crystal  symmetry  system  functional  remark  result  experiment
Ti5Ge2Sb2  Cmce  -  r2SCAN meta-GGA  -  calculated energy band gap 0.00 eV  -
orthorhombic CdSr$_{2}$P$_{2}$ (001)  Cmc2$_{1}$  -  r2SCAN meta-GGA  may be polar  surface formation energy 0.83 J m⁻²  -
zinc-blende GaP  F-43m  -  r2SCAN meta-GGA  -  ε$_{∞}$ (r2SCAN) 9.37  electronic permittivity 9.1 (optical dielectric constant)
CsNb4O5F  P4/mmm  -  r2SCAN meta-GGA  -  net magnetization 0.00 Bohr magnetons per atom  -
orthorhombic Al$_{2}$CaO$_{4}$  Cmcm  -  r2SCAN meta-GGA  -  ε$_{∞}$ (r2SCAN) 3.35  -
orthorhombic SnPdBa  Pnma  -  r2SCAN meta-GGA  -  density 7.47 g/cm³; energy above the convex hull of competing phases 88 meV per atom; cohesive energy 3.86 eV/atom; total density of states (TDOS) at E$_{F}$ 0.26 per eV per atom  -
tetragonal W$_{3}$Si$_{4}$  I4/mmm  -  r2SCAN meta-GGA  -  volume 13.7 A^3/atom  -
tetragonal Al$_{2}$Ni  I4/mmm  -  r2SCAN meta-GGA  -  shear modulus G 78 GPa; Young's modulus E 193 GPa  -
orthorhombic CuRhNd  Pnma  -  r2SCAN meta-GGA  -  volume 19.0 A^3/atom  -
orthorhombic Y$_{2}$CaTe$_{4}$  Pnma  temperature: 300  r2SCAN meta-GGA  -  largest eigenvalue of κ$_{lat}$ (r2SCAN, phonon BTE, T = 300 K) 2.39 W m-1 K-1; Tr(κ$_{L}$)/3 of the isotopically pure material at room temperature (BTE, r2SCAN functional) 1.69 W m-1 K-1; proportion of heat-carrying phonon scattering due to four-phonon interactions in an r2SCAN BTE calculation at room temperature 6.7 %; phonon mean-free-path at a normalised accumulated thermal conductivity of 0.5 at room temperature (Peierls–Boltzmann equation, r²SCAN) 22.0 nm; κ$_{ph}$,a (300 K, r2SCAN BTE) 1.42 W m-1 K-1; κ$_{L}$ along b at room temperature (r2SCAN, phonon BTE) 2.39 W m-1 K-1  -
cubic TcRb$_{2}$Cl$_{6}$  Fm-3m  -  r²SCAN+rVV10  -  density 3.33 g/cm³; energy above the convex hull of competing phases -160 meV per atom; cohesive energy 3.55 eV/atom  -
CaAu6Bi2  P3m1  -  r²SCAN+rVV10, from the optical spectrum  -  intraband plasma frequency 2.23 eV  -
ZrCoGe2  P4/nmm  -  r²SCAN+rVV10  -  volume 16.0 A^3/atom  -
orthorhombic ordered Ge$_{0.25}$Si$_{0.75}$O$_{2}$  Immm  -  r²SCAN, quasi-harmonic to first order  -  thermal expansion coefficient along the c axis at room temperature calculated with r2SCAN 5.4 ppm/K  -
tetragonal Ga$_{4}$Sr  I4/mmm  -  r2SCAN meta-GGA  -  net magnetization 0.00 Bohr magnetons per atom  -
monoclinic GeSiS$_{3}$  P2$_{1}$/c  -  r2SCAN meta-GGA  without LO-TO splitting  highest optical phonon frequency at Γ 606 cm^-1  -